- Sr2CaGa2P4 (P1): TPSSh (remark: doubtful: it includes the strain energy of another functional's geometry) Sr3Ga2P4–Ca3Ga2P4 mixing energy (C2/c endmembers as reference) 0.353 meV/atom